Simulation summary

Calculations on Zr₂FeIr intermetallic (P4/mmm, No. 123) with GGA-PBEsol yield a ΔE_f of -0.54 eV/atom.